Calculated properties

Within DFT-HSE06, ZrCoGe (Pnma) (remark: doubtful: it includes the strain energy of another functional's geometry) is found to have an E_f of -0.57 eV atom⁻¹.
Within AM05, Mg(Pt)⁰ in Mg2Pt6B (No. 225) (36-atom supercell, elemental reference states) (remark: doubtful: it includes the strain energy of another functional's geometry) is found to have an E_form of -0.74 eV.
Sc6Al2CO (No. 225) was studied in DFT-r2SCAN, where its density of states within about 0.4 eV of the Fermi energy equals 0.446 states/eV per atom.
Within DFT-HSE06, FrRuF6 (No. 166) is found to have a unit cell dimension a of 8.258 Å and a c-axis lattice parameter of 8.346 Å.
The (110) surface of MnNiN2 (No. 122) (7.5 Å thick film) was studied in DFT-HSE06, where its theoretical bandgap equals 0.00 eV.
The (110) surface of AuInSb (No. 216) (9.4 Å thick film) was studied in DFT (LDA) (remark: doubtful: it includes the strain energy of another functional's geometry), where its surface energy σ equals 0.59 J m-2.
Rb(Ca)⁰ in Rb2CaMgBi2 (No. 115) (24-atom supercell, elemental reference states) was studied in DFT-HSE06 (remark: doubtful: it includes the strain energy of another functional's geometry), where its E_form equals 2.84 eV.
Within LDA+SOC, N(O) (next to 2 Bi and 1 In) in InBiO4 (No. 65) (1 out of 16) is found to have a net spin magnetisation per cell of 1 μB, a highest spin moment of any atom of 0.611 μB and a largest orbital moment magnitude on any atom of 0.005 μB.